With DFT-PBEsol, we obtain for Ag3AuC4N4S4 (Pm) (remark: doubtful: the cell and its end members may not have kept one structure) a ΔH_mix relative to AgCNS (Pnnm) and AuCNS (Pnnm) of 5.912 meV atom⁻¹.